Calculated properties

When the recoil ejection of CuBr from the surface of surface obtained by adding 6.1 Br atoms per nm² to bare Cu(111) (CuBr incl. shared ligands, outward surface-normal recoil of 6.232 eV (one trajectory), 9 Cu-Cu and 2 Br-Cu surface bonds, Cu 2.03 Å below the top atom, 0.66 nm² cell, 0 K) is calculated with r2SCAN molecular dynamics, the force pulling the CuBr back (at 160.56 fs) is 0.62 eV/Å, the force pulling the CuBr back (at 195.42 fs) is 0.59 eV/Å, the force pulling the CuBr back (at 228.86 fs) is 0.59 eV/Å, the force pulling the CuBr back (at 269.75 fs) is 0.84 eV/Å, the force pulling the CuBr back (at 311.6 fs) is 0.56 eV/Å and the force pulling the CuBr back (at 371.39 fs) is 0.13 eV/Å.